Relaxed structures from a DFT study of these cases:
- an N vacancy with added H near the interface of Si3N4 on Si(001)
- an N vacancy near the interface of Si3N4 on Si(001)

They can include metastable forms and reference structures, such as a clean host or a free molecule. Learned potentials proposed many of the starting structures, and made any amorphous part.

A periodic cell (H19N71Si163, charge -2, net moment 2 μB), relaxed in r2SCAN:
253
Lattice="11.5491 0 0 0 11.5491 0 0.5542 0.4135 28.1478" pbc="T T T"
N 6.853 3.498 0.036
N 11.402 5.025 0.058
Si 6.6 8.905 0.071
H 0.069 6.004 0.207
N 6.617 10.589 0.197
N 4.031 3.925 0.458
N 4.175 0.182 0.596
Si 9.744 0.441 0.831
Si 9.942 4.531 0.974
Si 9.761 8.438 0.988
Si 2.466 3.472 1.143
Si 5.63 3.778 1.218
Si 2.821 7.728 1.329
Si 2.561 11.514 1.258
Si 5.659 11.379 1.443
Si 5.214 7.817 1.559
Si 9.985 2.362 2.232
Si 2.121 5.671 2.342
Si 9.782 6.366 2.376
Si 5.879 5.79 2.515
Si 9.639 10.188 2.493
Si 5.988 1.903 2.585
Si 2.159 9.634 2.587
Si 2.269 1.814 2.703
Si 5.71 9.652 2.957
Si 8.035 2.169 3.723
Si 0.186 6.055 3.709
Si 0.208 2.154 3.802
Si 7.872 6.049 3.766
Si 0.099 9.888 3.781
Si 3.956 5.776 3.891
Si 7.824 9.845 3.957
Si 4.14 1.941 4.059
Si 3.828 9.734 4.234
Si 0.179 4.117 5.121
Si 7.921 4.085 5.12
Si 0.157 0.233 5.207
Si 7.884 0.276 5.223
Si 0.156 7.931 5.15
Si 7.842 7.887 5.244
Si 4.031 3.936 5.309
Si 3.929 7.702 5.331
Si 3.987 0.132 5.495
Si 9.818 4.077 6.52
Si 9.793 0.198 6.603
Si 2.052 4.048 6.577
Si 6.006 4.054 6.561
Si 2.001 7.859 6.626
Si 5.914 7.854 6.601
Si 9.794 7.875 6.556
Si 2 0.219 6.7
Si 5.996 0.205 6.681
Si 9.79 2.171 7.914
Si 9.788 5.971 7.936
Si 9.778 9.789 7.948
Si 2.023 2.174 7.996
Si 5.951 2.17 7.974
Si 2.029 5.95 7.97
Si 5.939 5.953 7.96
Si 2.042 9.786 7.981
Si 5.944 9.778 7.971
Si 3.991 2.189 9.305
Si 7.882 2.186 9.308
Si 11.661 2.181 9.349
Si 3.981 5.991 9.292
Si 7.858 5.984 9.306
Si 11.681 5.966 9.339
Si 3.99 9.804 9.31
Si 7.854 9.771 9.337
Si 11.684 9.775 9.352
Si 3.985 0.217 10.601
Si 7.851 0.222 10.593
Si 11.683 0.209 10.625
Si 3.966 4.112 10.69
Si 7.839 4.104 10.706
Si 11.67 4.097 10.74
Si 3.978 7.882 10.707
Si 7.832 7.852 10.738
Si 11.695 7.853 10.749
Si 5.918 0.264 11.923
Si 9.757 0.176 11.951
Si 2.067 0.251 11.959
Si 5.886 4.15 12.045
Si 2.062 4.129 12.086
Si 9.745 4.122 12.084
Si 9.758 7.821 12.097
Si 2.081 7.879 12.13
Si 5.881 7.873 12.102
Si 9.747 2.112 13.255
Si 2.076 2.16 13.345
Si 5.817 2.185 13.289
Si 9.755 9.807 13.318
Si 2.045 9.911 13.338
Si 5.945 9.91 13.281
Si 2.093 5.972 13.598
Si 5.846 5.976 13.578
Si 9.749 5.966 13.594
Si 7.783 2.088 14.499
Si 11.657 2.098 14.598
Si 4.023 10.074 14.586
Si 7.847 9.787 14.669
Si 11.647 9.852 14.683
Si 3.957 2.272 14.764
Si 7.772 5.949 14.959
Si 11.708 5.968 14.979
Si 3.975 5.959 15.116
Si 7.793 11.777 15.876
Si 11.546 0.241 16.002
Si 7.805 3.812 16.041
Si 4.058 8.241 15.957
Si 3.962 0.379 16.096
Si 11.678 3.852 16.129
Si 7.786 7.987 16.225
Si 11.747 8.038 16.183
Si 3.964 3.839 16.59
Si 1.921 0.277 17.322
Si 9.584 0.784 17.261
Si 9.714 3.247 17.264
Si 2.23 8.709 17.305
H 9.712 9.916 17.303
Si 5.99 0.255 17.353
Si 9.773 8.415 17.421
Si 5.843 8.624 17.436
Si 6.178 3.224 17.65
Si 1.786 3.335 17.762
N 5.963 10.24 18.139
N 1.989 10.29 18.149
N 1.612 1.645 18.429
N 6.342 1.586 18.47
N 2.527 7.461 18.466
H 11.479 6.603 18.739
N 6.622 4.458 18.847
N 5.478 7.596 18.772
N 9.698 4.066 18.865
N 1.269 4.482 19.019
H 5.375 10.238 18.973
N 3.882 5.24 19.312
H 6.272 7.23 19.287
Si 4.014 6.967 19.372
Si 1.045 7.335 19.381
Si 9.19 11.595 19.518
Si 8.13 4.186 19.682
Si 11.239 4.176 19.749
Si 10.104 8.661 19.744
N 11.844 8.86 19.836
Si 1.618 10.056 19.846
Si 0.773 1.234 19.944
H 4.742 2.938 19.936
Si 5.231 4.33 19.93
N 10.851 0.31 19.957
Si 7.131 1.245 20.119
Si 2.378 5.068 20.234
N 9.115 10.004 20.242
N 11.81 2.731 20.537
N 2.889 9.146 20.46
N 7.634 2.799 20.629
N 1.69 6.594 20.757
H 10.982 11.262 20.765
N 1.678 11.519 20.83
H 6.27 8.913 20.87
N 9.358 7.697 21.028
H 3.606 9.744 20.969
N 8.362 5.093 21.152
N 4.225 7.035 21.203
N 10.956 4.968 21.291
N 6.16 0.652 21.486
N 5.668 4.82 21.536
H 6.517 5.386 21.545
Si 2.752 7.809 21.469
Si 8.457 9.165 21.628
N 2.975 4.429 21.73
Si 9.637 6.114 21.73
N 6.742 9.322 21.674
Si 11.197 3.329 21.986
Si 8.271 3.589 22.005
N 3.296 1.651 22.249
Si 5.067 1.84 22.24
Si 4.292 5.59 22.155
N 4.156 10.56 22.172
Si 5.794 10.643 22.324
Si 2.813 11.534 22.264
N 9.71 2.67 22.353
H 11.586 8.761 22.503
Si 2.538 3.103 22.746
H 11.06 11.509 22.862
N 2.431 8.186 23.037
N 0.84 2.956 23.132
N 11.348 7.954 23.064
N 9.014 9.485 23.288
N 9.361 6.372 23.475
N 8 3.799 23.725
N 2.124 10.921 23.835
Si 9.103 2.394 23.915
N 4.272 5.89 23.865
Si 1.194 7.468 23.897
Si 9.876 8.043 23.876
N 10.905 11.495 23.865
N 8.261 0.917 23.951
N 5.467 1.893 23.951
N 1.441 5.816 24.028
N 6.253 10.746 24.064
H 4.493 7.958 24.168
Si 9.248 11.039 24.237
N 3.108 3.497 24.311
Si 2.752 9.332 24.252
H 0.636 5.307 24.374
Si 8.423 5.302 24.505
Si 6.648 0.806 24.559
Si 2.868 5.174 24.703
N 4.347 8.801 24.714
Si 12.029 2.753 24.786
Si 0.826 11.549 24.806
N 7.071 6.274 24.897
N 10.321 2.538 25.029
Si 5.518 5.614 25.005
Si 4.468 2.751 25.081
N 1.478 8.468 25.294
Si 5.619 9.737 25.294
N 1.292 1.507 25.561
N 10.162 8.363 25.595
N 5.242 4.112 25.779
N 11.988 4.117 25.83
N 8.858 10.797 25.923
N 9.132 4.85 26.038
Si 10.364 3.724 26.227
N 11.93 10.711 26.179
N 6.616 0.976 26.289
N 7.027 8.798 26.322
Si 11.737 9.026 26.263
N 3.928 1.726 26.361
N 2.839 5.314 26.449
Si 8.872 9.178 26.392
Si 6.791 7.041 26.458
N 4.792 10.557 26.524
N 5.211 6.491 26.561
H 4.043 10.022 26.943
Si 5.045 0.612 27.027
Si 2.304 1.72 26.963
Si 1.429 4.582 27.119
Si 4.455 5.038 27.055
Si 8.042 11.897 27.101
H 10.382 3.239 27.609
Si 8.591 5.038 27.698
N 7.799 6.537 27.712
N 9.072 1.324 27.93
N 2.041 3.196 27.936
Si 12.024 11.058 27.854
H 2.999 8.329 28.045
N 11.65 9.225 28.045
N 2.051 11.888 28.018
H 7.742 2.943 28.133
H 8.4 7.266 28.091
N 8.881 8.941 28.097

A periodic cell (H19N71Si163, charge +2), relaxed in r2SCAN:
253
Lattice="11.5491 0 0 0 11.5491 0 0.5542 0.4135 28.1478" pbc="T T T"
N 6.859 3.453 0.032
N 11.406 4.996 0.069
Si 6.62 8.857 0.18
N 6.565 10.542 0.189
H 0.139 5.941 0.299
N 4.038 3.865 0.437
N 4.144 0.145 0.589
Si 9.715 0.407 0.844
Si 9.945 4.503 0.981
Si 9.772 8.394 1.033
Si 2.474 3.426 1.135
Si 5.634 3.736 1.213
Si 2.531 11.487 1.267
Si 2.817 7.697 1.355
Si 5.63 11.353 1.449
Si 5.209 7.774 1.62
Si 9.978 2.335 2.23
Si 2.131 5.629 2.346
Si 9.786 6.327 2.393
Si 5.883 5.739 2.529
Si 9.637 10.161 2.509
Si 5.985 1.872 2.586
Si 2.154 9.61 2.598
Si 2.265 1.788 2.71
Si 5.705 9.639 2.98
Si 8.033 2.144 3.721
Si 0.198 6.027 3.711
Si 0.205 2.134 3.797
Si 7.874 6.02 3.777
Si 0.099 9.868 3.79
Si 3.962 5.74 3.898
Si 7.823 9.83 3.972
Si 4.142 1.916 4.06
Si 3.82 9.719 4.248
Si 0.186 4.093 5.118
Si 7.927 4.059 5.119
Si 0.166 7.907 5.142
Si 0.167 0.218 5.199
Si 7.892 0.264 5.226
Si 7.849 7.864 5.241
Si 4.039 3.908 5.313
Si 3.942 7.678 5.322
Si 3.997 0.118 5.501
Si 9.825 4.059 6.512
Si 9.807 7.855 6.544
Si 9.808 0.188 6.594
Si 2.059 4.03 6.569
Si 6.016 4.032 6.559
Si 2.017 7.843 6.61
Si 5.924 7.836 6.592
Si 2.008 0.212 6.69
Si 6.01 0.193 6.679
Si 9.809 2.159 7.908
Si 9.807 5.955 7.925
Si 9.807 9.776 7.925
Si 2.032 2.162 7.988
Si 5.971 2.154 7.975
Si 2.048 5.938 7.955
Si 5.96 5.937 7.952
Si 2.067 9.775 7.955
Si 5.968 9.762 7.957
Si 4.002 2.175 9.287
Si 7.907 2.17 9.3
Si 11.678 2.177 9.34
Si 4.001 5.982 9.275
Si 7.882 5.971 9.295
Si 11.703 5.959 9.32
Si 4.015 9.8 9.284
Si 7.888 9.759 9.306
Si 11.716 9.773 9.319
Si 4.009 0.207 10.579
Si 7.895 0.2 10.568
Si 11.712 0.198 10.596
Si 3.989 4.098 10.664
Si 7.881 4.092 10.691
Si 11.705 4.097 10.721
Si 4.006 7.882 10.676
Si 7.878 7.853 10.707
Si 11.721 7.859 10.708
Si 2.09 0.241 11.934
Si 5.956 0.247 11.881
Si 9.798 11.694 11.93
Si 5.913 4.127 12.008
Si 2.097 4.13 12.072
Si 9.793 4.117 12.069
Si 9.803 7.837 12.07
Si 2.1 7.894 12.085
Si 5.922 7.904 12.053
Si 9.819 2.088 13.207
Si 2.124 2.153 13.318
Si 5.913 2.157 13.253
Si 9.771 9.798 13.332
Si 2.038 9.905 13.319
Si 5.961 9.927 13.269
Si 5.926 5.989 13.48
Si 2.12 6.003 13.552
Si 9.82 5.984 13.55
Si 7.884 2.076 14.472
Si 4.011 10.123 14.542
Si 11.709 2.025 14.571
Si 4.04 2.229 14.702
Si 7.847 9.809 14.668
Si 11.666 9.809 14.704
Si 7.838 5.976 14.864
Si 11.762 5.984 14.973
Si 4.048 6.134 14.979
Si 7.842 0.255 15.894
Si 8.002 3.863 15.932
Si 11.685 3.816 16.04
Si 4.094 8.36 15.979
Si 11.571 11.745 16.022
Si 3.95 0.368 16.118
Si 4.33 4.048 16.207
Si 7.728 7.962 16.156
Si 11.778 8.018 16.252
H 9.575 9.83 17.207
Si 5.995 0.319 17.303
Si 9.631 0.709 17.337
Si 9.799 3.195 17.306
H 3.087 3.543 17.276
Si 9.685 8.336 17.352
Si 2.287 8.71 17.381
Si 1.908 11.783 17.397
Si 6.311 3.471 17.451
Si 5.87 8.691 17.478
Si 1.545 3.23 17.797
N 6.21 1.836 18.235
N 6.061 10.318 18.163
N 2.015 10.258 18.266
N 1.505 1.608 18.52
N 2.72 7.466 18.528
N 6.752 4.615 18.756
N 5.61 7.538 18.759
N 9.803 4.097 18.868
N 1.282 4.511 18.942
H 6.382 6.883 18.866
H 11.54 7.179 18.903
H 6.819 10.279 18.857
N 3.993 5.162 19.319
Si 4.152 6.899 19.369
Si 1.316 7.337 19.526
N 11.043 9.889 19.511
Si 9.823 11.147 19.485
Si 8.224 4.26 19.632
Si 9.741 8.711 19.681
Si 11.293 4.278 19.799
Si 1.172 10.127 19.809
Si 6.171 2.208 19.945
Si 5.39 4.336 19.95
Si 0.686 1.336 20.11
Si 2.478 4.897 20.193
N 8.641 10.053 20.213
N 10.583 0.84 20.325
N 7.685 2.821 20.524
H 5.502 11.631 20.542
H 9.982 1.626 20.556
N 1.599 8.717 20.568
N 0.429 2.914 20.657
N 1.724 6.307 20.785
N 1.525 11.493 20.842
N 5.67 0.977 20.989
N 8.38 5.144 21.114
N 9.287 7.776 21.072
H 6.073 8.687 21.097
N 4.137 7.152 21.174
N 10.937 5.075 21.315
N 5.746 4.988 21.531
Si 2.545 7.673 21.515
H 6.568 5.589 21.552
N 3.115 4.314 21.702
Si 9.606 6.175 21.742
Si 8.284 9.183 21.712
N 6.535 9.08 21.92
Si 8.231 3.638 21.955
Si 11.192 3.473 22.054
Si 4.306 5.632 22.141
N 3.063 1.558 22.319
N 9.699 2.759 22.318
N 4.202 10.868 22.321
Si 2.537 11.463 22.279
Si 4.701 1.04 22.395
H 11.601 8.756 22.534
Si 2.496 3.098 22.768
H 10.977 11.499 22.843
Si 5.399 9.841 22.977
N 11.342 7.97 23.119
N 2.443 8.103 23.102
N 0.806 3.045 23.193
N 8.948 9.482 23.319
N 9.329 6.389 23.478
N 7.942 3.797 23.686
N 5.375 1.71 23.849
N 1.993 10.798 23.825
N 8.204 0.892 23.898
Si 9.054 2.39 23.863
N 4.258 5.896 23.861
Si 9.846 8.048 23.899
N 10.845 11.483 23.854
N 1.419 5.764 24.049
Si 1.159 7.408 23.953
H 4.477 7.846 24.193
Si 9.203 11.026 24.245
N 3.113 3.468 24.303
N 4.524 8.868 24.343
Si 2.649 9.266 24.311
N 6.242 10.626 24.258
H 0.639 5.242 24.443
Si 8.403 5.287 24.497
Si 6.623 0.739 24.563
Si 2.867 5.135 24.711
Si 11.973 2.725 24.811
Si 0.73 11.514 24.824
N 7.056 6.257 24.9
N 10.259 2.513 25.002
Si 4.447 2.672 25.038
Si 5.52 5.557 24.986
N 1.509 8.398 25.369
N 1.253 1.46 25.539
Si 5.679 9.634 25.524
N 10.152 8.346 25.618
N 5.243 4.039 25.731
N 11.94 4.068 25.868
N 8.806 10.769 25.927
N 9.102 4.832 26.024
Si 10.304 3.68 26.229
N 11.892 10.661 26.192
N 6.556 0.92 26.283
N 3.893 1.637 26.307
Si 11.723 8.983 26.322
N 2.829 5.26 26.443
N 7.001 8.729 26.4
Si 8.87 9.16 26.437
N 5.183 6.439 26.532
Si 6.779 6.965 26.488
N 4.653 10.432 26.58
Si 4.987 0.536 27.029
Si 2.277 1.673 26.953
Si 4.446 4.964 27.037
Si 1.413 4.536 27.133
Si 7.998 11.863 27.119
H 4.077 9.901 27.223
H 10.274 3.165 27.595
Si 8.595 4.996 27.707
N 7.787 6.488 27.737
N 9.032 1.276 27.947
N 2.047 3.146 27.922
Si 11.999 11.031 27.875
N 2.026 11.85 28.016
H 7.751 2.897 28.142
H 8.379 7.221 28.119
H 3.019 8.303 28.063
N 8.887 8.91 28.132
N 11.653 9.19 28.078

A periodic cell (H19N71Si163, charge +2), relaxed in r2SCAN:
253
Lattice="11.5491 0 0 0 11.5491 0 0.5542 0.4135 28.1478" pbc="T T T"
N 6.861 3.456 0.023
N 11.407 4.995 0.05
Si 6.635 8.858 0.191
N 6.573 10.543 0.187
H 0.151 5.932 0.297
N 4.043 3.873 0.432
N 4.151 0.145 0.586
Si 9.729 0.407 0.851
Si 9.953 4.497 0.974
Si 9.783 8.395 1.027
Si 2.476 3.434 1.132
Si 5.641 3.74 1.212
Si 2.818 7.701 1.35
Si 2.534 11.491 1.263
Si 5.636 11.356 1.453
Si 5.212 7.772 1.617
Si 9.983 2.335 2.234
Si 2.132 5.633 2.346
Si 9.788 6.323 2.385
Si 5.886 5.739 2.531
Si 9.642 10.157 2.508
Si 5.986 1.876 2.587
Si 2.154 9.613 2.594
Si 2.264 1.792 2.705
Si 5.707 9.637 2.979
Si 8.033 2.143 3.724
Si 0.196 6.025 3.712
Si 0.206 2.132 3.802
Si 7.877 6.019 3.776
Si 0.101 9.867 3.794
Si 3.962 5.74 3.899
Si 7.825 9.829 3.972
Si 4.139 1.916 4.06
Si 3.82 9.719 4.246
Si 0.181 4.092 5.122
Si 7.923 4.058 5.121
Si 0.159 7.905 5.146
Si 0.161 0.216 5.206
Si 7.888 0.262 5.229
Si 7.846 7.863 5.242
Si 4.034 3.907 5.314
Si 3.935 7.678 5.323
Si 3.991 0.117 5.501
Si 9.819 4.055 6.517
Si 9.799 0.184 6.601
Si 2.053 4.028 6.574
Si 6.01 4.03 6.561
Si 2.01 7.84 6.614
Si 5.918 7.834 6.594
Si 9.798 7.853 6.551
Si 2.003 0.208 6.695
Si 6.002 0.19 6.682
Si 9.796 2.156 7.915
Si 9.795 5.95 7.93
Si 9.79 9.773 7.938
Si 2.022 2.158 7.993
Si 5.96 2.151 7.979
Si 2.038 5.935 7.959
Si 5.949 5.934 7.955
Si 2.055 9.771 7.963
Si 5.956 9.759 7.961
Si 3.99 2.172 9.294
Si 7.892 2.168 9.31
Si 11.666 2.172 9.346
Si 3.989 5.975 9.28
Si 7.869 5.966 9.302
Si 11.691 5.952 9.324
Si 4.003 9.793 9.291
Si 7.867 9.756 9.322
Si 11.701 9.766 9.328
Si 3.994 0.202 10.584
Si 7.869 0.201 10.585
Si 11.695 0.194 10.604
Si 3.972 4.095 10.673
Si 7.857 4.09 10.702
Si 11.69 4.091 10.728
Si 7.851 7.843 10.72
Si 11.703 7.849 10.716
Si 3.99 7.873 10.683
Si 2.074 0.234 11.94
Si 5.929 0.255 11.902
Si 9.78 11.697 11.938
Si 5.89 4.125 12.026
Si 2.078 4.12 12.082
Si 9.774 4.117 12.072
Si 9.78 7.832 12.076
Si 2.082 7.874 12.091
Si 5.895 7.872 12.074
Si 9.795 2.094 13.217
Si 2.108 2.139 13.326
Si 5.857 2.165 13.285
Si 9.765 9.798 13.336
Si 2.026 9.889 13.313
Si 5.948 9.909 13.258
Si 5.856 5.967 13.528
Si 2.098 5.99 13.57
Si 9.786 5.982 13.557
Si 7.849 2.083 14.469
Si 4.005 10.073 14.531
Si 11.691 2.048 14.572
Si 3.99 2.255 14.749
Si 7.833 9.804 14.66
Si 11.662 9.814 14.71
Si 7.798 5.959 14.867
Si 11.728 5.967 14.97
Si 3.984 6.02 15.059
Si 7.831 0.253 15.881
Si 7.924 3.853 15.956
Si 4.073 8.302 15.964
Si 11.585 11.762 16.019
Si 3.946 0.334 16.067
Si 11.692 3.821 16.064
Si 7.714 7.956 16.147
Si 11.773 8.011 16.245
Si 3.953 3.939 16.467
H 9.565 9.835 17.202
Si 5.971 0.3 17.271
Si 9.626 0.719 17.305
Si 9.777 3.204 17.264
Si 9.676 8.34 17.335
Si 1.944 0.264 17.374
Si 6.162 3.482 17.407
Si 2.289 8.722 17.37
Si 5.853 8.684 17.456
Si 1.794 3.345 17.681
N 6.152 1.813 18.226
N 6.042 10.314 18.157
N 2.03 10.277 18.251
N 1.628 1.67 18.467
N 2.732 7.496 18.542
N 6.724 4.57 18.767
N 5.625 7.561 18.773
H 6.851 10.269 18.79
N 9.809 4.081 18.852
N 1.329 4.558 18.904
H 6.403 6.919 18.895
H 11.54 7.206 18.917
N 4.003 5.199 19.341
Si 4.162 6.934 19.373
Si 9.858 11.167 19.437
Si 1.323 7.361 19.528
N 11.059 9.896 19.5
Si 8.234 4.246 19.6
Si 11.333 4.288 19.735
Si 9.754 8.727 19.66
Si 1.188 10.146 19.781
Si 6.182 2.275 19.872
Si 0.763 1.387 20.006
Si 5.382 4.376 19.965
N 10.653 0.883 20.219
Si 2.476 4.93 20.184
N 8.669 10.091 20.223
H 10.056 1.69 20.359
N 7.692 2.793 20.523
H 5.492 11.643 20.532
N 0.484 2.942 20.614
N 1.608 8.749 20.573
N 1.732 6.338 20.795
N 1.559 11.527 20.799
N 5.851 0.917 21.029
N 8.386 5.138 21.084
N 9.297 7.784 21.055
H 6.097 8.747 21.063
N 4.153 7.185 21.185
N 10.95 5.077 21.27
H 6.785 0.642 21.358
N 5.754 5.001 21.547
Si 2.555 7.7 21.509
H 6.586 5.587 21.563
N 3.127 4.346 21.695
Si 9.62 6.172 21.709
Si 8.317 9.191 21.697
Si 8.261 3.642 21.935
N 6.555 9.127 21.895
Si 11.222 3.476 22.003
Si 4.312 5.663 22.141
Si 2.542 11.48 22.232
N 3.118 1.583 22.261
N 9.728 2.761 22.288
N 4.236 10.89 22.307
Si 4.698 1.034 22.486
H 11.607 8.743 22.503
Si 2.518 3.126 22.744
H 10.992 11.505 22.824
Si 5.415 9.827 22.982
N 11.354 7.972 23.11
N 2.455 8.12 23.098
N 0.83 3.041 23.159
N 8.959 9.479 23.313
N 9.338 6.383 23.454
N 7.964 3.79 23.662
Si 9.083 2.39 23.832
N 2.015 10.825 23.794
N 10.86 11.483 23.835
N 8.216 0.886 23.859
N 5.414 1.72 23.867
N 4.266 5.914 23.863
Si 1.172 7.419 23.943
Si 9.857 8.041 23.887
N 1.432 5.774 24.042
H 4.476 7.851 24.187
Si 9.224 11.019 24.234
N 3.137 3.472 24.286
N 4.538 8.875 24.333
Si 2.651 9.285 24.3
N 6.249 10.632 24.257
H 0.65 5.254 24.436
Si 8.417 5.282 24.482
Si 6.659 0.733 24.586
Si 2.878 5.144 24.705
Si 11.993 2.732 24.783
Si 0.743 11.526 24.808
N 7.07 6.255 24.89
N 10.28 2.507 24.977
Si 5.53 5.57 24.983
Si 4.461 2.692 25.053
N 1.518 8.417 25.357
N 1.275 1.469 25.516
Si 5.691 9.632 25.527
N 10.16 8.35 25.606
N 5.257 4.053 25.732
N 11.954 4.071 25.845
N 8.813 10.774 25.913
N 9.111 4.818 26.008
Si 10.32 3.673 26.211
N 11.902 10.673 26.176
N 6.576 0.926 26.291
N 3.909 1.639 26.298
Si 11.728 8.995 26.312
N 2.84 5.266 26.435
N 7.014 8.73 26.385
Si 8.876 9.163 26.428
N 5.197 6.451 26.526
Si 6.798 6.968 26.48
N 4.662 10.436 26.572
Si 2.287 1.677 26.944
Si 4.999 0.539 27.032
Si 4.455 4.979 27.039
Si 1.42 4.538 27.121
Si 8.018 11.861 27.129
H 4.099 9.905 27.228
H 10.298 3.15 27.573
Si 8.607 4.988 27.696
N 7.811 6.487 27.721
N 9.053 1.277 27.944
N 2.058 3.149 27.907
Si 12.008 11.039 27.867
N 2.038 11.853 28.001
H 7.752 2.899 28.141
H 8.398 7.218 28.114
H 3.024 8.306 28.056
N 8.898 8.916 28.122
N 11.658 9.2 28.063
